Calculated properties

Co(VO)2(PO4)2 (P21/c), at 300 K | r2SCAN+U | frequency below which phonons contribute 50% of κL 68 cm⁻¹ | frequency below which phonons contribute 90% of κL 254 cm⁻¹
Li8PuO6 (R-3) | DFT (r2SCAN) | root mean square atomic displacement (Li, ∥ c, 298 K) 0.120 angstrom | u_rms of Li perpendicular to c at 298 K 0.110 angstrom | root mean square atomic displacement (Pu, ∥ c, 298 K) 0.060 angstrom | u_rms of Pu perpendicular to c at 298 K 0.063 angstrom | root mean square atomic displacement (O, ∥ c, 298 K) 0.088 angstrom | u_rms of O perpendicular to c at 298 K 0.086 angstrom
huntite-type dysprosium aluminum borate, T = 600 K | DFT (r2SCAN) | median phonon mean free path for heat conduction 8.6 nm | median group velocity of heat-carrying phonons 3.2 km s⁻¹ | median phonon scattering time for heat-carrying modes 2.2 ps
Sr4Fe4O11 (Cmmm), T = 600 K | r2SCAN+U | frequency below which phonons contribute 50% of κL 76 cm⁻¹ | frequency below which phonons contribute 90% of κL 388 cm⁻¹
BiAsSe3 (P21/m), electrons | HSE06 + spin-orbit coupling | thermopower at 900 K for a doping level of 1e+18 cm⁻³ -185 μV/K | thermopower at 900 K for a doping level of 1e+19 cm⁻³ -367 μV/K | thermopower at 900 K for a doping level of 1e+20 cm⁻³ -220 μV/K | thermopower at 900 K for a doping level of 1e+21 cm⁻³ -100 μV/K
LiScS2 (R-3m) | r2SCAN + spin-orbit coupling | undoped Seebeck coefficient α at 900 K (scattering rate ∝ DOS) -404 μV/K
MgFeGeO4 (Imma), at 300 K | r2SCAN+U | frequency below which phonons contribute 50% of κL 88 cm⁻¹ | frequency below which phonons contribute 90% of κL 208 cm⁻¹
Ag2PdO2 (Immm) | r2SCAN + spin-orbit coupling (remark: The undoped crystal's own electrons and holes change the coefficient by 10 μV/K or more up to 10¹⁸ per cm³ at 300 K, up to 10²⁰ at 600 K and up to 10²⁰ at 900 K, and the second set's often at heavier doping and lower temperature too. Those values, of which some even have their sign reversed, hang on the gap, and on giving electrons and holes the same relaxation time. r2SCAN usually makes a gap too narrow. HSE06 gives these bands a gap of 1.10 eV) | intrinsic σ/τ at 300 K 0.025 ×10¹⁸ per Ω m s | intrinsic σ/τ at 600 K 0.84 ×10¹⁸ per Ω m s | intrinsic σ/τ at 900 K 3.5 ×10¹⁸ per Ω m s
EuPSe3 (P21/c), at 600 K | r2SCAN+rVV10 | κ_lat 0.64 W/m·K | lattice contribution to thermal conductivity in the isotopically pure limit 0.64 W/m·K | κ_lat (grain size 100 nm) 0.55 W/m·K | lattice thermal diffusivity 0.41 mm²/s | ρc_v 1.57 MJ/(m³ K) | heat-capacity-weighted relative anharmonic linewidth (% of phonon frequency) 4.5
cadmium oxide (F-43m) | r2SCAN + spin-orbit coupling (remark: The undoped crystal's own electrons and holes change the coefficient by 10 μV/K or more up to 10¹⁹ per cm³ at 300 K, up to 10²⁰ at 600 K and up to 10²⁰ at 900 K, and the second set's often at heavier doping and lower temperature too. Those values, of which some even have their sign reversed, hang on the gap, and on giving electrons and holes the same relaxation time. r2SCAN usually makes a gap too narrow. HSE06 gives these bands a gap of 0.97 eV) | number density of carriers of each sign without doping at 300 K 1.1e+18 cm^-3 | number density of carriers of each sign without doping at 600 K 7e+18 cm^-3 | number density of carriers of each sign without doping at 900 K 2e+19 cm^-3
CuCo4InSe8 (F-43m), at 600 K | DFT (r2SCAN) | cutoff frequency for 50% of the phonon heat transport in 100 nm grains 56 cm⁻¹ | cutoff frequency for 90% of the phonon heat transport in 100 nm grains 127 cm⁻¹
CdAlSbS (R3m), electrons | r2SCAN + spin-orbit coupling (remark: The undoped crystal's own electrons and holes change the coefficient by 10 μV/K or more up to 10¹⁸ per cm³ at 900 K, and the second set's often at heavier doping and lower temperature too. Those values hang on the gap, and on giving electrons and holes the same relaxation time. r2SCAN usually makes a gap too narrow. HSE06 gives these bands a gap of 0.83 eV) | thermopower at 300 K for a doping level of 1e+18 cm⁻³ -272 μV/K | thermopower at 300 K for a doping level of 1e+19 cm⁻³ -108 μV/K | thermopower at 300 K for a doping level of 1e+20 cm⁻³ -31 μV/K